Q: What does r²SCAN give for the 193Ir Mössbauer effect in IrPtSn2 (space group Pmma, No. 51)?
A: The ΔEQ(Ir) is -4.66 mm/s, the principal component of the electric field gradient at the iridium site is -30.2 ×10²¹ V/m² and the EFG asymmetry (Ir) is 0.01.

Q: What does r²SCAN give for the 197Au Mössbauer effect in Ba8PdAgAu2 (space group P2/m, No. 10)?
A: The ΔEQ(Au) is 0.60 mm/s, the principal component of the electric field gradient at the gold site is 5.23 ×10²¹ V/m² and the EFG asymmetry (Au) is 0.70.

Q: What does r²SCAN give for the 197Au Mössbauer effect in AuRhS2 (space group C2/c, No. 15)?
A: The ΔEQ(Au) is -4.10 mm/s, the principal component of the electric field gradient at the gold site is -38.5 ×10²¹ V/m² and the EFG asymmetry (Au) is 0.17.

Task: estimate the r²SCAN result for the 193Ir Mössbauer effect in Y4MgIr (space group F-43m, No. 216).
Answer: ΔEQ(Ir) 4.48 mm/s, principal component of the electric field gradient at the iridium site 29.1 ×10²¹ V/m² and EFG asymmetry (Ir) 0.00

Task: estimate the r²SCAN result for the 197Au Mössbauer effect in Pd4Ag3Au2 (space group C2/m, No. 12).
Answer: ΔEQ(Au) -0.38 mm/s, principal component of the electric field gradient at the gold site -3.46 ×10²¹ V/m² and EFG asymmetry (Au) 0.46

Q: What does r²SCAN give for the 193Ir Mössbauer effect in La5Ir2Ge (space group I4/mcm, No. 140)?
A: The ΔEQ(Ir) is -1.94 mm/s, the principal component of the electric field gradient at the iridium site is -12.3 ×10²¹ V/m² and the EFG asymmetry (Ir) is 0.34.

Task: estimate the r²SCAN result for the 193Ir Mössbauer effect in Y2Rh3Ir (space group R-3m, No. 166).
Answer: ΔEQ(Ir) -2.61 mm/s, principal component of the electric field gradient at the iridium site -16.9 ×10²¹ V/m² and EFG asymmetry (Ir) 0.00

Q: What does r2SCAN+rVV10 give for the 197Au Mössbauer spectrum of AuAlTe2 (space group Ibam)?
A: The ΔEQ(Au) is -4.35 mm/s, the principal component of the electric field gradient at the gold site is -40.9 ×10²¹ V/m² and the EFG asymmetry (Au) is 0.10.

Task: estimate the r²SCAN result for the 197Au Mössbauer effect in ZrAg2Au (space group I-4m2, No. 119).
Answer: ΔEQ(Au) -1.08 mm/s, principal component of the electric field gradient at the gold site -10.2 ×10²¹ V/m² and EFG asymmetry (Au) 0.00

Task: estimate the r²SCAN result for the 197Au Mössbauer effect in Na4CuAuP2 (space group C2/m, No. 12).
Answer: ΔEQ(Au) -5.96 mm/s, principal component of the electric field gradient at the gold site -55.2 ×10²¹ V/m² and EFG asymmetry (Au) 0.33

Q: What does r2SCAN+rVV10 give for the 197Au Mössbauer effect in Ba2AgAuP2 (space group P-6m2, No. 187)?
A: The ΔEQ(Au) is 5.85 mm/s, the principal component of the electric field gradient at the gold site is 55.2 ×10²¹ V/m² and the EFG asymmetry (Au) is 0.00.

Task: estimate the r²SCAN result for the 197Au Mössbauer effect in Ca2AuAl (space group Amm2, No. 38).
Answer: ΔEQ(Au) -2.58 mm/s, principal component of the electric field gradient at the gold site -22.8 ×10²¹ V/m² and EFG asymmetry (Au) 0.64

Q: What does r²SCAN give for the 197Au Mössbauer spectrum of Mn2FeAuN (space group P4/mmm)?
A: The ΔEQ(Au) is -0.17 mm/s, the principal component of the electric field gradient at the gold site is -1.58 ×10²¹ V/m² and the EFG asymmetry (Au) is 0.00.

Q: What does r²SCAN give for the 197Au Mössbauer effect in Ba2PdAuAl6 (space group R-3m, No. 166)?
A: The ΔEQ(Au) is -0.21 mm/s, the principal component of the electric field gradient at the gold site is -1.94 ×10²¹ V/m² and the EFG asymmetry (Au) is 0.00.

Task: estimate the r2SCAN+rVV10 result for the 197Au Mössbauer effect in Rb4AuH3 (space group Pmmm, No. 47).
Answer: ΔEQ(Au) -0.34 mm/s, principal component of the electric field gradient at the gold site -3.07 ×10²¹ V/m² and EFG asymmetry (Au) 0.50

Q: What does r²SCAN give for the 193Ir Mössbauer effect in Sc4IrAu2Zn (space group R-3m, No. 166)?
A: The ΔEQ(Ir) is 0.81 mm/s, the principal component of the electric field gradient at the iridium site is 5.26 ×10²¹ V/m² and the EFG asymmetry (Ir) is 0.00.